{"formula": "La₃Sb₂Te₃", "sg": "P6₃/mcm", "xc": "DFT-PBEsol", "formation energy [eV per atom]": -1.3}
{"formula": "chalcopyrite SnCdAs₂", "sg": "I-42d", "xc": "r2SCAN+rVV10", "volume [Å³ per atom]": 28}
{"formula": "In₄GeTe₄", "sg": "P-3m1", "xc": "r2SCAN+rVV10", "elongation of the equilibrium shape": 1, "flatness of the equilibrium shape": 4.48, "share of the equilibrium shape on its main form of face [%]": 71, "mean surface energy of the equilibrium shape [J/m²]": 0.27, "formation energy of a 5 nm particle [eV per atom]": -0.264, "sphericity of the equilibrium shape": 0.64}
{"formula": "Al₂GaAs₃", "sg": "Cmc2₁", "xc": "r2SCAN+rVV10", "formation energy [eV per atom]": -0.5}
{"formula": "HfTaPd6", "sg": "P63/mmc", "case": "neutral Pd vacancy", "xc": "DFT-r2SCAN", "change of the net moment by a vacancy [μB]": 0.00}
{"formula": "CaTe₂O₇", "sg": "P2₁2₁2₁", "xc": "DFT-r2SCAN", "bulk modulus [GPa]": 78}
{"formula": "ZnMg₃S₄(230) surface", "sg": "Pmn2₁", "xc": "DFT-r2SCAN", "surface energy [J/m²]": 0.6}
{"formula": "NiCo₂Ge₃", "sg": "P2₁2₁2₁", "xc": "DFT-r2SCAN", "density [g/cm³]": 8.94, "energy above competing phases [meV/atom]": 114, "cohesive energy [eV/atom]": 4.33, "states at Fermi level [per eV per atom]": 0.48}
{"formula": "GeS₂", "sg": "I2₁3", "xc": "DFT-HSE06", "calculated band gap [eV]": 3.7, "expt.": "GeS2 (amorphous): optical gap = 3.15 eV"}
{"formula": "Zn₇Mg₁₃Sb₄O₂₈F₄(110) surface", "sg": "I-42m", "xc": "DFT-r2SCAN", "remark": "may be polar", "surface energy [J/m²]": 1.4}
{"formula": "Pd₅Fe₄Lu₆(010) surface", "sg": "Cmmm", "xc": "DFT-r2SCAN", "surface energy [J/m²]": 1.4}
{"formula": "AuMgCs₂As", "sg": "Cmcm", "xc": "DFT-r2SCAN", "density [g/cm³]": 5.44, "cohesive energy [eV/atom]": 2.50}
{"formula": "MoSrN₂(10-12) surface", "sg": "P6₃/mmc", "xc": "DFT-r2SCAN", "surface energy [J/m²]": 1.1}
{"formula": "CsBa11Th4Au24Zn8", "sg": "Cmmm", "xc": "DFT-r2SCAN", "shear modulus [GPa]": 16, "Young's modulus [GPa]": 43}
{"formula": "CaSr₂O₃", "sg": "P-3m1", "xc": "DFT-r2SCAN", "volume [Å³ per atom]": 16}
{"formula": "CoRuAl2", "sg": "Fm-3m", "xc": "DFT-r2SCAN", "density [g/cm³]": 7.17, "energy above competing phases [meV/atom]": -13, "cohesive energy [eV/atom]": 5.19, "states at Fermi level [per eV per atom]": 0.28}